First-principles data

mTASK gives a neutral Th antisite on the Ba site in ThBaP₂O₈ (C2/c, monoclinic) (48-atom cell) a total magnetic moment per cell of 2 μB and a largest atomic spin magnetic moment of 1.160 μB.
optB86b-vdW gives the neutral phosphorus self-interstitial (P<sub>i</sub>) in ZnP<sub>2</sub>O<sub>4</sub>H<sub>4</sub> (Pmma) (supercell of 44 atoms) a total magnetic moment per cell of 1 μB and a largest atomic spin magnetic moment of 0.372 μB.
HSE12s predicts that Ga substituting for Zn in Cu2ZnSnO4 (Pmm2) (1 in 4) has a total magnetic moment per cell of 3.001 μB and a largest atomic spin magnetic moment of 0.789 μB.
DFT-PBEsol predicts that a neutral vanadium vacancy defect (Va<sub>V</sub>) in HfVCo<sub>4</sub> (F-43m) (supercell of 24 atoms) (remark: doubtful) has a total magnetic moment per cell of 8.214 μB.
AM05 gives indium on the platinum site (InPt) in K<sub>3</sub>PtH<sub>5</sub> (P4/mbm) (1 of 4 replaced) a total magnetic moment per cell of 0.996 μB and a largest atomic spin magnetic moment of 0.052 μB.
DFT-PBEsol predicts that a neutral tin vacancy defect (VSn) in ZnSnSiO<sub>5</sub> (Amm2) (supercell of 48 atoms) (remark: doubtful) has a total magnetic moment per cell of 1.979 μB.
N12 predicts that Si substituting for Al (site 1 of 3) in In5Al3As8 (R3m) (1 in 9) (remark: doubtful) has a total magnetic moment per cell of 0.375 μB and a largest atomic spin magnetic moment of 0.052 μB.
DFT-r2SCAN predicts that a neutral selenium vacancy defect (VSe) (5-fold site) in Ca<sub>6</sub>ZrSe<sub>8</sub> (Fm-3m) (supercell of 30 atoms) (remark: doubtful) has a total magnetic moment per cell of 1.965 μB.
r2SCAN+D3(BJ) predicts that O substituting for N in Ba2NH (R3m) (1 in 7) (remark: doubtful) has a total magnetic moment per cell of 0.000 μB and a largest atomic spin magnetic moment of 0.000 μB.
DFT (LDA) predicts that palladium on the zinc site (PdZn) in ecandrewsite (ZnTiO<sub>3</sub>) (1 of 8 replaced) has a total magnetic moment per cell of 1.998 μB and a largest atomic spin magnetic moment of 1.148 μB.
DFT-PBEsol predicts that a neutral hydrogen vacancy defect (VH) (site 3 of 3) in beta-CaB<sub>2</sub>H<sub>8</sub> (P4<sub>2</sub>/m) (supercell of 44 atoms) has a total magnetic moment per cell of 1 μB and a largest atomic spin magnetic moment of 0.110 μB.
DFT (LDA) predicts that bismuth on the selenium site (BiSe) in Ag<sub>2</sub>InGaSe<sub>2</sub>Te<sub>2</sub> (C2) (1 of 8 replaced) (remark: doubtful: the moment doesn't fit the electron count, so bands are partly filled on this k-mesh) has a total magnetic moment per cell of 0.855 μB and a largest atomic spin magnetic moment of 0.427 μB.
AM05 predicts that a neutral cadmium vacancy defect (VCd) (site 1 of 3) in CsLiCd<sub>3</sub>O<sub>4</sub> (Cm) (supercell of 27 atoms) has a total magnetic moment per cell of 2 μB and a largest atomic spin magnetic moment of 0.523 μB.
DFT-r2SCAN predicts that tantalum on the platinum site (TaPt) in cooperite (PtS) (1 of 16 replaced) (remark: doubtful: the moment doesn't fit the electron count, so bands are partly filled on this k-mesh) has a total magnetic moment per cell of 2.256 μB and a largest atomic spin magnetic moment of 0.857 μB.
r2SCAN+rVV10 predicts that the neutral cobalt self-interstitial (Co<sub>i</sub>) in SrCoAsO<sub>6</sub> (P312) (supercell of 27 atoms) has a total magnetic moment per cell of 3 μB and a largest atomic spin magnetic moment of 0.762 μB.
HSE12s gives the neutral aluminum self-interstitial (Al<sub>i</sub>) in V<sub>4</sub>AlSe<sub>8</sub> (F-43m) (supercell of 26 atoms) a total magnetic moment per cell of 17 μB and a largest atomic spin magnetic moment of 2.567 μB.